{"formula": "[Pd(C₂H₄NO₂)(OH)(H₂O)] (solvent: water)", "case": "square planar, singlet, ligand bound by 1 amine N and 1 carboxyl O; ligand, in any protonation state: glycinate", "xc": "ωB97M-V/SMD//B3LYP-D4 with no outer waters", "E_HOMO [eV]": -9.287, "E(LUMO) (may correspond to a diffuse state) [eV]": 0.450, "continuum solvation free energy ΔG_solv [kJ mol⁻¹]": -150.6, "electric dipole moment (μ) [D]": 7.34}
{"formula": "[Pt(NO₃)(OH)₃(H₂O)₂] (solvent: water)", "case": "octahedral, singlet, ligand bound by 1 O; ligand, in any protonation state: nitrate", "xc": "ωB97M-V/SMD//B3LYP-D4 with no outer waters", "E_HOMO [eV]": -10.482, "E(LUMO) (may correspond to a diffuse state) [eV]": -0.008, "continuum solvation free energy ΔG_solv [kJ mol⁻¹]": -150.1, "electric dipole moment (μ) [D]": 11.73}
{"formula": "aqueous [Pt(C3H4N2)(OH)4(H2O)]", "case": "octahedral, singlet, ligand bound by 1 ring N, protonated at ring N; ligand, in any protonation state: pyrazole", "xc": "ωB97M-V/SMD//B3LYP-D4 with no outer waters", "E_HOMO [eV]": -9.660, "E(LUMO) (may correspond to a diffuse state) [eV]": 0.384, "continuum solvation free energy ΔG_solv [kJ mol⁻¹]": -127.7, "electric dipole moment (μ) [D]": 7.86}
{"formula": "[Ru(C₂O₄)(OH)(H₂O)₃]⁻ in aqueous solution", "case": "octahedral, singlet, ligand bound by 2 carboxyl O; ligand, in any protonation state: oxalate", "xc": "ωB97M-V/SMD//B3LYP-D4 with no outer waters", "E_HOMO [eV]": -7.020, "E(LUMO) (may correspond to a diffuse state) [eV]": 0.682, "continuum solvation free energy ΔG_solv [kJ mol⁻¹]": -439.2, "dipole moment relative to the centre of mass [D]": 21.50}
{"formula": "[Pb(SO₄)₂(H₂O)₃]²⁻(aq)", "case": "roughly square pyramidal, singlet, ligand bound by 2 sulfuryl O; ligand, in any protonation state: sulfate", "xc": "ωB97M-V/SMD//B3LYP-D4 with no outer waters", "E_HOMO [eV]": -9.612, "E(LUMO) (may correspond to a diffuse state) [eV]": 0.754, "continuum solvation free energy ΔG_solv [kJ mol⁻¹]": -849.3, "dipole moment relative to the centre of mass [D]": 23.41}
{"formula": "aqueous [LaF2(OH)(H2O)5]", "case": "distorted square antiprismatic, singlet", "xc": "ωB97M-V/SMD//B3LYP-D4 with no outer waters", "E_HOMO [eV]": -10.125, "E(LUMO) (may correspond to a diffuse state) [eV]": 0.389, "continuum solvation free energy ΔG_solv [kJ mol⁻¹]": -338.0, "electric dipole moment (μ) [D]": 22.14}